{"formula": "NbCr₃Al₂₄Ca₁₆O₆₄", "sg": "I4̄, No. 82", "xc": "r2SCAN meta-GGA", "E_f [eV per atom]": -3.13}
{"formula": "Ga₂Y₄O₉ (201̄)", "sg": "P2₁/c, No. 14", "xc": "r2SCAN meta-GGA", "IP [eV]": 5.52}